SrCa<sub>2</sub>Cl<sub>6</sub> [P-31m] by r2SCAN + SOC -> energy separation of the spin-split valence bands 0.00 meV, valence-band spin-splitting coefficient α 0.00 eV Å, energy separation of the spin-split conduction bands 0.00 meV, conduction band spin splitting parameter α<sub>c</sub> 0.00 eV Å